First-principles data

amorphous InGaZnO₄ cooled from the melt at 3 K/ps, O atom (bonded to 1 In, 1 Ga and 2 Zn; 2.82 Å from the defect) at interstitial H (charge +1; as a hydroxyl; nearest metals Ga at 2.3 Å, Zn at 2.4 Å, Zn at 2.5 Å, Ga at 2.6 Å and Zn at 3.2 Å) by DFT-r2SCAN (remark: not checked against measurements; a learned potential made the glass; without the cell's charged background, about 0.2 eV higher per unit of positive charge; with the core hole its sign may differ) => O 1s binding energy shift without final-state effects, relative to the O average in the defect-free film 0.31 eV, initial-state ΔBE(O 1s) vs. the same atom without the defect -0.20 eV